Simulation summary

[HSE06 ΔSCF on r2SCAN+rVV10 geometries] dried amorphous SiO2, with strained, exposed Si and 1.4 free OH per nm², C atom (in C2H6N; bonded to 3 H and N; one of 2 alike) of reacted SiH(NMe2)3 (split into C4H13N2Si (on O) and C2H6N (on Si)), coverage 0.69 per nm² (remark: its lab check passed, but had no case like this; one small patch, and a learned potential made the glass; the surface is metastable, as it has a lower form; other products may be lower): C 1s core ionization energy (relative to the vacuum level of the surface with no adsorbate, calibrated using one experimental peak) = 291.59 eV